| Crystal | Case | Method | Remark | Result |
|---|---|---|---|---|
| H abstraction step Mo(N(CH3)2)4* → Mo(CH3NCH2)(N(CH3)2)3* + H* on molybdenum(110) at a CO precoverage of 9.1 nm⁻² | in-plane cell area 1.75 nm² | harmonic transition-state theory on rev-vdW-DF2 | this method missed its lab check on clean surfaces' barriers; may be too fast, as any rise to the separated fragments isn't counted | base-10 logarithm of the forward reaction rate constant in s⁻¹ at 200 °C 10.7; base-10 logarithm of the forward reaction rate constant in s⁻¹ at 300 °C 11.1; base-10 logarithm of the forward reaction rate constant in s⁻¹ at 400 °C 11.4 |
| reaction CH3NCH* → CH3N* + CH* on Al-terminated D0₂₃-ZrAl3(110) | - | harmonic transition-state theory on optB88-vdW//rev-vdW-DF2 | the same calculation in rev-vdW-DF2 missed its lab check on barriers | base-10 logarithm of the forward reaction rate constant in s⁻¹ at 200 °C 4.2; base-10 logarithm of the forward reaction rate constant in s⁻¹ at 300 °C 5.7; base-10 logarithm of the forward reaction rate constant in s⁻¹ at 400 °C 6.7; log10(k_rev/s⁻¹) at 300 °C, per site at unit coverages -1.7 |
| NH2* + O* → NH* + OH* over Si/Ti-terminated C54-TiSi2(131), axes labelled so that a < b < c | - | harmonic transition-state theory on rev-vdW-DF2 | this method missed its lab check on barriers; a much lower path may exist | log10 k_fwd (s⁻¹ per site, unit coverages) at 200 °C -0.6; log10 k_fwd (s⁻¹ per site, unit coverages) at 300 °C 1.8; log10 k_fwd (s⁻¹ per site, unit coverages) at 400 °C 3.5; log10(k_rev/s⁻¹) at 300 °C, per site at unit coverages 1.9 |
| the reaction CN* → C* + N* on Rh(100) | - | harmonic transition-state theory on optB88-vdW//rev-vdW-DF2 | the same calculation in rev-vdW-DF2 missed its lab check on barriers | base-10 logarithm of the forward reaction rate constant in s⁻¹ at 200 °C -5.7; base-10 logarithm of the forward reaction rate constant in s⁻¹ at 300 °C -2.5; base-10 logarithm of the forward reaction rate constant in s⁻¹ at 400 °C -0.2; log10(k_rev/s⁻¹) at 300 °C, per site at unit coverages -6.5 |
| reaction Cu(cyclo[CH2CH2CHCHCH2CHCHCH])* → Cu* + cyclo[CH2CH2CHCHCH2CHCHCH]* on Al/Cu-terminated θ-CuAl2(101) | - | harmonic transition-state theory on RPBE//rev-vdW-DF2 | the saddle has no imaginary mode on a rigid slab; the surface itself rearranges | base-10 logarithm of the forward reaction rate constant in s⁻¹ at 200 °C 3.5; base-10 logarithm of the forward reaction rate constant in s⁻¹ at 300 °C 5.0; base-10 logarithm of the forward reaction rate constant in s⁻¹ at 400 °C 6.0; log10(k_rev/s⁻¹) at 300 °C, per site at unit coverages 4.3 |
| elementary step Rh(CH2CHCH2)(CO)2* → Rh(CO)2* + CH2CHCH2* on RhAl(110) (Al/Rh termination) precovered with 2.0 CH3CH(CH2)CH3 per nm² | in-plane cell area 1.01 nm² | harmonic transition-state theory on rev-vdW-DF2 | this method missed its lab check on clean surfaces' barriers; the layer rearranges into a higher form than its reference, and a lower one may exist; may be too fast, as any rise to the separated fragments isn't counted | base-10 logarithm of the forward reaction rate constant in s⁻¹ at 200 °C 7.1; base-10 logarithm of the forward reaction rate constant in s⁻¹ at 300 °C 8.2; base-10 logarithm of the forward reaction rate constant in s⁻¹ at 400 °C 9.0; log10 of the reactive sticking coefficient at 300 °C, neglecting site blocking by the layer 0.0 |
| reaction Hf(CH3O)(MeCp)2(NH)* + H* → Hf(MeCp)2(NH)* + CH3OH* on Hf/N-terminated HfN(100) | - | harmonic transition-state theory on optB88-vdW//rev-vdW-DF2 | the same calculation in rev-vdW-DF2 missed its lab check on barriers; a much lower path may exist; only an estimate, as no saddle converged | log10 k_fwd (s⁻¹ per site, unit coverages) at 200 °C -20.4; log10 k_fwd (s⁻¹ per site, unit coverages) at 300 °C -14.5; log10 k_fwd (s⁻¹ per site, unit coverages) at 400 °C -10.3 |
| the reaction NH3* → NH2* + H* on Ru(0001) precovered with 6.9 Cl per nm² | 1.02 nm² cell | harmonic transition-state theory on optB88-vdW//rev-vdW-DF2 | the same calculation in rev-vdW-DF2 missed its lab check on clean surfaces' barriers | base-10 logarithm of the forward reaction rate constant in s⁻¹ at 200 °C -3.5; base-10 logarithm of the forward reaction rate constant in s⁻¹ at 300 °C -0.5; base-10 logarithm of the forward reaction rate constant in s⁻¹ at 400 °C 1.7; log10(k_rev/s⁻¹) at 300 °C, per site at unit coverages 5.7; log10 of the reactive sticking coefficient at 300 °C, neglecting site blocking by the layer -7.4 |
| reaction NiCp(NO)* + H* → Ni(NO)* + CpH* on Ni/Si-terminated NiSi(010) (axes b < a < c) | - | harmonic transition-state theory on rev-vdW-DF2 | this method missed its lab check on barriers; the path may rise further; only an estimate, as no saddle converged | log10 k_fwd (s⁻¹ per site, unit coverages) at 200 °C -1.8; log10 k_fwd (s⁻¹ per site, unit coverages) at 300 °C 0.7; log10 k_fwd (s⁻¹ per site, unit coverages) at 400 °C 2.5; log10(k_rev/s⁻¹) at 300 °C, per site at unit coverages -1.6 |
| the reaction Si3H8* → SiH3SiH2* + SiH3* on Si-terminated NbSi2(10-12) precovered with 7.8 CH3 per nm² | 1.53 nm² cell | harmonic transition-state theory on RPBE//rev-vdW-DF2 | the surface itself rearranges; it may split as it lands; the saddle has no imaginary mode on a rigid slab; the layer rearranges into a higher form than its reference, and a lower one may exist; may include a further rebuilding of the surface; further bonds break past the saddle; the reactant is unbound in this method, so this means little | base-10 logarithm of the forward reaction rate constant in s⁻¹ at 200 °C -11.6; base-10 logarithm of the forward reaction rate constant in s⁻¹ at 300 °C -7.9; base-10 logarithm of the forward reaction rate constant in s⁻¹ at 400 °C -5.2 |
| the reaction CHC(O)CCHO* + O* → CC(O)CCHO* + OH* on Ir(100) | - | harmonic transition-state theory on optB88-vdW//rev-vdW-DF2 | the same calculation in rev-vdW-DF2 missed its lab check on barriers; a lower minimum lies just before the saddle | log10 k_fwd (s⁻¹ per site, unit coverages) at 200 °C 6.0; log10 k_fwd (s⁻¹ per site, unit coverages) at 300 °C 7.2; log10 k_fwd (s⁻¹ per site, unit coverages) at 400 °C 8.0 |
| dissociation step *CNH2 → *NH2 + *C on the (110) facet of CoSi2 terminated by both Co and Si | - | harmonic transition-state theory on RPBE//rev-vdW-DF2 | - | base-10 logarithm of the forward reaction rate constant in s⁻¹ at 200 °C -3.7; base-10 logarithm of the forward reaction rate constant in s⁻¹ at 300 °C -0.9; base-10 logarithm of the forward reaction rate constant in s⁻¹ at 400 °C 1.1; log10(k_rev/s⁻¹) at 300 °C, per site at unit coverages -2.5 |
| reaction AlH(EtCp)* → AlH* + (EtCp)* on Al/Ir-terminated IrAl(110) | - | harmonic transition-state theory on r2SCAN+rVV10//rev-vdW-DF2 | the same calculation in rev-vdW-DF2 missed its lab check on barriers; an adsorbate's ring lies on the surface, and has nearly left its metal | base-10 logarithm of the forward reaction rate constant in s⁻¹ at 200 °C 8.1; base-10 logarithm of the forward reaction rate constant in s⁻¹ at 300 °C 9.1; base-10 logarithm of the forward reaction rate constant in s⁻¹ at 400 °C 9.7 |
| MoI4* → MoI3* + I* step on Si-terminated Mo3Si(110) at a N(CH3)2 precoverage of 3.7 nm⁻² | in-plane cell area 1.35 nm² | harmonic transition-state theory on optB88-vdW//rev-vdW-DF2 | the same calculation in rev-vdW-DF2 missed its lab check on clean surfaces' barriers; the layer rearranges into a higher form than its reference, and a lower one may exist; the barrier may be too high, as the path starts above the reactants' lowest state; the search may have missed a lower arrangement of the layer; may be too fast, as any rise to the separated fragments isn't counted | base-10 logarithm of the forward reaction rate constant in s⁻¹ at 200 °C 1.7; base-10 logarithm of the forward reaction rate constant in s⁻¹ at 300 °C 3.6; base-10 logarithm of the forward reaction rate constant in s⁻¹ at 400 °C 4.9 |
| dissociation of Ni(cyclo[CCHCHCHCH])(CH2CHCH2)* into Ni(CH2CHCH2)* and cyclo[CCHCHCHCH]* on the Al-terminated NiAl(100) surface | - | harmonic transition-state theory on optB88-vdW//rev-vdW-DF2 | the same calculation in rev-vdW-DF2 missed its lab check on barriers; an adsorbate's ring lies on the surface, and has nearly left its metal; the saddle has no imaginary mode on a rigid slab; close to its periodic image, so may depend on the cell's size | base-10 logarithm of the forward reaction rate constant in s⁻¹ at 200 °C 8.8; base-10 logarithm of the forward reaction rate constant in s⁻¹ at 300 °C 9.6; base-10 logarithm of the forward reaction rate constant in s⁻¹ at 400 °C 10.2 |
| bond scission of adsorbed Ni(CH3)Cl that gives NiCl* and CH3* on the Al-terminated (10-11) surface of Ni2Al3 | - | harmonic transition-state theory on rev-vdW-DF2 | this method missed its lab check on barriers; the saddle has no imaginary mode on a rigid slab | base-10 logarithm of the forward reaction rate constant in s⁻¹ at 200 °C 9.9; base-10 logarithm of the forward reaction rate constant in s⁻¹ at 300 °C 10.4; base-10 logarithm of the forward reaction rate constant in s⁻¹ at 400 °C 10.7; log10(k_rev/s⁻¹) at 300 °C, per site at unit coverages 6.9 |